Simulation summary

KBaNbO4 (#12), compare: mixture
functional: PBE against the same mixture
PBE energy relative to the mixture of competing phases: -9 meV atom⁻¹

BaAuO2Br (Ama2), compare: mixture
functional: PBE against the same mixture
PBE energy relative to the mixture of competing phases: 218 meV atom⁻¹

LaRu3B2 (#191), compare: mixture
functional: PBE against the same mixture
PBE energy relative to the mixture of competing phases: 30 meV atom⁻¹

ThSnF6 (P3), compare: mixture
functional: PBE against the same mixture
PBE energy relative to the mixture of competing phases: 41 meV atom⁻¹

CsMnTe2 (I-4m2), compare: mixture
functional: PBE against the same mixture
PBE energy relative to the mixture of competing phases: 141 meV atom⁻¹

LiOCN (#160), compare: mixture
functional: PBE against the same mixture
PBE energy relative to the mixture of competing phases: 119 meV atom⁻¹

Li4CoO4 (#63), compare: mixture
functional: PBE against the same mixture
PBE energy relative to the mixture of competing phases: 69 meV atom⁻¹

MgBe4S5 (I-4), compare: mixture
functional: PBE against the same mixture
PBE energy relative to the mixture of competing phases: 44 meV atom⁻¹